First-principles data

orthorhombic FeCo2 in Cmcm, (0 0 1) facet, 6.1 Å thick film / vdW-DF-cx (remark: doubtful: it includes the strain energy of another functional's geometry) / surface energy σ 2.84 J/m2
Li3Au in Fm-3m, (110) surface, 8.8 Å film / DFT-PBEsol / surface energy σ 0.69 J/m2
hexagonal palladium silicide in P-62m, (10-10) facet, 11.2 Å thick film / DFT-PBEsol / surface energy σ 1.72 J/m2
tetragonal Pb4SSe3 in P4/mmm, (1 1 0) facet, 15.1 Å thick film / DFT-PBE (remark: doubtful: it includes the strain energy of another functional's geometry) / surface energy σ 0.24 J/m2
NiAuSn8 in C222, (010) surface, 5.8 Å film / DFT (LDA) (remark: doubtful: it includes the strain energy of another functional's geometry) / surface energy σ 0.45 J/m2
monoclinic RuNi3N in C2/m, (0 1 0) facet, 5.9 Å thick film / r2SCAN+rVV10 (remark: doubtful: it includes the strain energy of another functional's geometry) / surface energy σ 2.51 J/m2
monoclinic ZrTiSi4 in P2_1/m, (0 1 0) facet, 7.3 Å thick film / PET-MAD-S 1.6 (machine-learned potential) / surface energy σ 1.74 J/m2
monoclinic AuCu2Sn3 in C2/m, (1 1 0) facet, 12.4 Å thick film / PET-OMAD-S (machine-learned potential) / surface energy σ 0.86 J/m2
rhombohedral MgZn4S5 in R3m, (11-20) facet, 7.8 Å thick film / DFT-PBEsol (remark: doubtful: it includes the strain energy of another functional's geometry) / surface energy σ 0.51 J/m2
monoclinic TaWGe2Si2 in C2/m, (1 0 0) facet, 16.4 Å thick film / MACE-MPA-0 (machine-learned potential) / surface energy σ 1.52 J/m2
InBi in F-43m, (110) surface, 7.1 Å film / optB88-vdW (remark: doubtful: it includes the strain energy of another functional's geometry) / surface energy σ 0.36 J/m2
sodium chloride, (1 1 0) facet, 4.0 Å thick film / PET-MAD-S 1.6 (machine-learned potential) / surface energy σ 0.35 J/m2 [measured: NaCl (Fm-3m): surface energy 0.3 J/m² (experimental)]